r2SCAN+rVV10 with HSE06 band edges predicts that cubic Ge(100) on top of rhombohedral KLaS2(10-14) (remark: this method missed its lab check) has a valence band offset Ev(Ge) − Ev(KLaS2) of 2.60 eV and a conduction band offset Ec(Ge) − Ec(KLaS2) of -0.17 eV.

r2SCAN+rVV10 with HSE06 band edges gives I-42d AgInSe2(101) on I-42d ZnSnAs2(101), fit 2 (remark: this method missed its lab check) a valence band offset Ev(AgInSe2) − Ev(ZnSnAs2) of -0.42 eV and a conduction band offset Ec(AgInSe2) − Ec(ZnSnAs2) of -0.18 eV.